Simulation summary

Boltzmann equation in r²SCAN+U, with Te's mass set to 184 gives NiTeO$_{4}$ (#14) (temperature: 300, mass of: Te, mass: 184.0) (remark: without scattering by spins) an orientation-averaged phonon thermal conductivity at 300 K from the Boltzmann transport equation using r²SCAN+U and a modified mass for one element of 19.96 W/(m K), a maximum directional κ$_{lat}$ at T = 300 K from the phonon BTE with r²SCAN+U force constants and an artificial mass for one element of 27.29 W/(m K), a smallest principal value of the lattice thermal conductivity tensor at 300 K from the Boltzmann transport equation with r²SCAN+U and a modified mass for one element of 14.90 W/(m K), a lattice thermal conductivity anisotropy ratio κ$_{max}$/κ$_{min}$ at 300 K (BTE, r2SCAN+U, one element's mass changed) of 1.83, an average isotopically pure lattice thermal conductivity at 300 K (BTE, r2SCAN+U, atomic mass of one element modified) of 20.65 W/(m K) and a lattice thermal conductivity along the a axis at 300 K from the Boltzmann transport equation using r²SCAN+U, with the mass of one element altered of 14.96 W/(m K).